Calculated properties

Crystal  Space group  Functional  Result
TaRhAu2  I-4m2  r2SCAN meta-GGA  mean Bader charge on tantalum atoms 1.63 e; mean Bader charge on rhodium atoms -0.38 e; mean Bader charge on gold atoms -0.62 e
rubidium mercury chloride RbHg3Cl7  C2/m, No. 12  r²SCAN+rVV10  mean Bader charge on rubidium atoms 0.88 e; mean Bader charge on mercury atoms 0.91 e; mean Bader charge on chlorine atoms -0.51 e
ScTaFe2 intermetallic  P4/mmm, No. 123  r2SCAN meta-GGA  mean Bader charge on scandium atoms 1.42 e; mean Bader charge on tantalum atoms 0.87 e; mean Bader charge on iron atoms -1.14 e
yttrium germanide Y2Ge3  P4/mbm, No. 127  r2SCAN meta-GGA  mean Bader charge on yttrium atoms 1.61 e; mean Bader charge on germanium atoms -1.08 e
lanthanum nickel silicide La2Ni3Si5  Ibam, No. 72  r2SCAN meta-GGA  mean Bader charge on lanthanum atoms 1.46 e; mean Bader charge on nickel atoms -0.64 e; mean Bader charge on silicon atoms -0.20 e
Pd4Cu5Au intermetallic  P4/mmm, No. 123  r2SCAN meta-GGA  mean Bader charge on palladium atoms -0.26 e; mean Bader charge on copper atoms 0.28 e; mean Bader charge on gold atoms -0.34 e
calcium palladium zinc germanide Ca2PdZn3Ge4  P-4m2, No. 115  r2SCAN meta-GGA  mean Bader charge on calcium atoms 1.42 e; mean Bader charge on palladium atoms -0.68 e; mean Bader charge on zinc atoms 0.01 e; mean Bader charge on germanium atoms -0.55 e
WRhPt2  Pmmn  r2SCAN meta-GGA  mean Bader charge on tungsten atoms 1.33 e; mean Bader charge on rhodium atoms -0.20 e; mean Bader charge on platinum atoms -0.56 e